DFT results

- Si3N4-on-GaN heterostructure with (1-100) substrate orientation, Si atom (bonded to 4 N at 1.69 to 1.76 Å; 4.6 Å into the amorphous Si3N4 from the interface) in a stack: r2SCAN ΔSCF on HSE06 geometries (remark: atoms' shifts narrowly missed their lab check; one small model of the interface; the frozen core made Si's shifts 12% too large in test molecules) Si 2p CLS vs. mean BE inside a-Si3N4 -0.30 eV